Computed values

crystal, space group, functional, result
triclinic Tl3SiTe3, "P-1, #2", r²SCAN+rVV10, volume 33.3 Å³ per atom
orthorhombic Cs5TaO4F2, "Amm2, #38", r²SCAN+rVV10 shifted to the HSE06 gap, onset of direct absorption at 1 per μm 5.86 eV; theoretical onset above band gap 0.72 eV; onset of direct absorption at 10 per μm 6.87 eV; direct absorption at 589 nm 0.00 per μm; efficiency of an ideal solar cell 0.5 μm thick by direct absorption 0.0 %
monoclinic ordered PdGe0.25Si0.75, "Pm, #6", r2SCAN, nearest neighbours (Pd–Si) 2.43 Å; nearest neighbours (Pd–Ge) 2.51 Å
FrIrCl6, R-3m, r²SCAN+rVV10, unscreened plasma energy of free electrons 1.16 eV; least unscreened plasma energy over polarisations 0.67 eV; lowest plasmon 0.77 eV; width of clear window above plasmon 0.05 eV; sunlight absorbed by an opaque piece 86 %; daylight through a 10 nm film 96 %